Within r²SCAN (on a learned potential's structures, which DFT didn't relax again where its forces were small, with any size correction from that potential's own relaxations), ZnBeF₄ [No. 63] (ion: Zn, by: vacancy, directions: 1) is found to have an activation energy for zinc vacancy hopping of 0.59 eV.

ilmenite-type ZnSiO3 [R-3] (ion: Zn, by: vacancy, directions: 1) was studied in r²SCAN (on a learned potential's structures, which DFT didn't relax again where its forces were small, with any size correction from that potential's own relaxations), where its activation energy for zinc vacancy hopping equals 0.41 eV.